## InAl3N2P2 (space group P3m1)
DFT (r2SCAN) results
density of states within about 0.2 eV of the Fermi level: 0.074 states/eV per atom

## LiMgZn3Al (space group R3m)
DFT-PBEsol results
highest zone-centre vibration of the computed cell: 375.1 cm⁻¹
energy of mixing from Mg2Zn3Al and Li2Zn3Al in the R-3m structure: -19.82 meV/atom

## Y3IrZn2 (space group P4/mmm)
DFT (r2SCAN) results
density of states within about 0.2 eV of the Fermi level: 0.611 states/eV per atom
Drude plasma energy (mean over directions): 4.334 eV
Drude plasma energy (in the basal plane): 4.787 eV
Drude plasma energy (along c): 3.244 eV
resistivity times mean free path, ρλ (mean over directions): 14.88 10⁻¹⁶ Ω m²
resistivity times mean free path, ρλ (in the basal plane): 12.66 10⁻¹⁶ Ω m²

## Ni2Nb3 (space group I4/mmm), in the Nb3Pd2 lattice
r2SCAN-L results
calculated band gap: 0.00 eV